DFT results

* AlAs₂B₄Sb₃ in R3m, under uniaxial strain of +1.5% in the [112̄0] direction: PBEsol (remark: doubtful: the cells may differ in a second way, such as a distortion that only some of them made, so their differences needn't come from the stated change) mean transverse strain -0.307 %
* laitakarite (Bi₄Se₃), under uniaxial strain of +1.2% in the [112̄0] direction: r²SCAN+D3(BJ) mean transverse strain -0.455 %
* Sn4S5Se2Te in P3m1, -0.75% uniaxial strain along [11-20]: r²SCAN+D3(BJ) mean transverse strain 0.214 %
* AgSe (silver selenide) in I4/m, under uniaxial strain of -1.2% in the [001] direction: r2SCAN mean transverse strain 0.445 %